## amorphous-phase ZrSiO4, reaction Si-O + NH3 → Si-NH2 + H-O of one molecule with one Si-O bond, one site chosen for a low-lying TS, bond length 1.67 Å, attacked Si neighbors: 4 O, leaving O neighbors: 1 Si + 2 Zr, angles to the bond: 98°, 105°
r²SCAN on r²SCAN+rVV10 geometries results
remark: the same calculation in r2SCAN+rVV10 missed its lab check on reaction energies; a learned potential made the glass; other bonds change too; the search is unsure in glasses with a metal
overall reaction energy from the free gas molecule and guest-free glass to the product (negative if downhill): -0.55 eV

## amorphous In-Zn oxide (In:Zn = 1:1), Zn atom (bonded to 4 O; 2.96 Å from the defect) at interstitial H (charge +1; as a hydroxyl; nearest metals Zn at 2.3 Å, Zn at 2.3 Å, Zn at 2.6 Å, Zn at 2.9 Å and In at 3.0 Å)
LAK on r²SCAN geometries results
remark: such values missed their lab check; a learned potential made the glass
⁶⁷Zn quadrupole coupling C_Q (eQV_zz/h): 22.4 MHz

## atomic H adsorbed on Ru(10-15) precovered with 2.4 acac per nm², 1.69 nm² cell, acac: acetylacetonate
rev-vdW-DF2 results
Bader charge on the adsorbate (net): -0.24 e
ΔΦ_ads: -0.01 eV
ω_max of the adsorbate (harmonic): 1131 cm⁻¹

## polar o-HfO2 (101) (bulk Pmn2_1, free-standing slab, 6 cation layers), indices based on a 3.4 × 5.1 × 3.8 Å cell, 2 H2O uptake on each face per 26 Å² cell, faces named relative to the as-cut polar direction
PBEsol on r²SCAN+rVV10 geometries results
remark: not checked against measurements; the film left that phase as it relaxed, and what it became depends on the search
slab energy in excess of the bulk crystal and free H2O at 0 K, divided by the total area of both surfaces: -0.350 J/m2
energy above the monoclinic bulk (space group P21/c), with H2O referenced to the free molecule at 0 K: 19.9 meV per cation

## Ni at the Σ = 9 (221)[1-10] symmetric tilt grain boundary in fcc Rh, substituted for Rh, areal solute concentration 1.15 atoms/nm²
DFT (LDA) results
remark: the functionals differ on the solute's moment
μ(Ni solute): 0.00 Bohr magnetons

## amorphous-phase Si2N2O, reaction Si-N + H2S → Si-SH + H-N of one molecule with one Si-N bond, 3 typical bonds, averaged
r²SCAN on r²SCAN+rVV10 geometries results
remark: barely checked against measurements; a learned potential made the glass; probably about 0.2 eV too low, to judge by coupled cluster on molecules; many such bonds gave no path; at some sites the attacked bond doesn't fully break
transition-state energy relative to the gas-phase molecule and pristine glass: 4.37 eV
activation energy relative to the molecule's lowest-energy state next to the bond: 2.97 eV

## beta-Si3N4 (space group P63/m), Ge on Si's site next to Ge on Si's site, net spin 0 μB at charge 0 and 1 μB at charge -1
HISS results
remark: one charge is never the lowest (negative U); the pair isn't bound at some charges
ΔQ (0/-1): 2.67 amu^½ Å
maximum atomic displacement between charge states 0 and -1: 0.25 angstrom

## gaseous GeO2, name: germanium dioxide
G0W0@ωB97X-D3(BJ)//ωB97X-D3(BJ) results
remark: not checked against measurements
negative of the energy of occupied level 5 relative to vacuum, counted from the highest, degenerate levels grouped: 29.4 eV
negative of the energy of occupied level 6 relative to vacuum, counted from the highest, degenerate levels grouped: 29.9 eV

## MoF6 on clean AlN(10-10), coverage 1.08 per nm², reacted: split into MoF4 (on Al and N) and 2 × F (on Al), 2 Mo-F bonds opened
r²SCAN+rVV10 results
remark: not checked against measurements; other products may be lower
E_ads for reactive adsorption from the gas phase (negative if exothermic): -7.34 eV

## Ni(iPr-amd)2* -> Ni(CH3CH(CH2)NC(CH3)NCH(CH3)CH3)(iPr-amd)* + H* on NiAl(110) (Al/Ni termination) precovered with 1.8 CH3CH(CH2)CH3 per nm², 1.64 nm² cell, iPr-amd: N,N'-diisopropylacetamidinate
optB88-vdW//rev-vdW-DF2 results
remark: the same calculation in rev-vdW-DF2 missed its lab check on clean surfaces' barriers; the clean surface was searched harder than the layer; it binds differently on the clean surface
ΔEa,app (covered − clean), with gas-phase reference states: 0.15 eV

## Ti5Si3 (pentatitanium trisilicide) (space group P63/mcm), F at a vacancy trap on the Si sublattice
r²SCAN+rVV10 on rescaled r²SCAN geometries results
remark: not checked against measurements
log₁₀ cv for 50% F trapping at 100 °C (cv in vacancies per host atom): -3.0
log₁₀ cv for 50% F trapping at 400 °C (cv in vacancies per host atom): -2.2
log₁₀ cv for 50% F trapping at 800 °C (cv in vacancies per host atom): -1.8

## rutile TiO2 (space group P42/mnm), Os on Ti's site, charge +2, spin 1, about C2h symmetry, nucleus: O with 1 Os at 1.90 Å and 2 Ti at 2.07 Å, 1.9 Å from the atom with the most spin, mean of 2 alike
DFT-HSE06 results
isotropic part of the ¹⁷O hyperfine tensor: -0.75 MHz
¹⁷O dipolar hyperfine coupling T (A∥ = a_iso + 2T): -5.94 MHz
¹⁷O NQCC: -3.41 MHz
EFG asymmetry parameter η: 0.51
Voronoi spin population of the atom: 0.062 electrons
PAW-sphere p spin population of the atom: 0.037 electrons